Computed values

Crystal, Space group, Method, Bare conduction-electron plasma energy Ep [eV], Lowest bare plasma energy over all polarisations [eV], Lowest plasmon frequency [eV], −ε1/ε2 at 633 nm, Solar absorptance of an opaque sample [%], Luminous transmittance T_lum for a 10 nm thin film [%]
Ba₂Pd₄AgGe₃, P4̄m2, r2SCAN meta-GGA, 4.19, 2.84, 11.82, 0.57, 40, 44